Computed values

| Compound | Space group | Case | Functional | Remark | Result |
|---|---|---|---|---|---|
| uncoated Cu₂O(111) substrate | - | ordered monolayer of the sulfonic acid C6H6O3S (R-SO3H → RSO3* + H*, R = phenyl, H* on a surface anion), packing density 3.23 molecules/nm², 1 per supercell | BEEF-vdW on rev-vdW-DF2 geometries | this kind of calculation missed its lab check; such changes were mostly too negative; a non-stoichiometric surface may be more stable; includes a rearrangement of the surface | ΔΦ (vacuum level shift, no band bending) -0.87 eV |
| Mo₅Si₃ (pentamolybdenum trisilicide) | #140 | V(Mo), Wyckoff site with 4 equivalent positions per conventional cell, point symmetry -42m | r²SCAN | - | relaxation volume in a 128-site supercell -7.2 Å3 |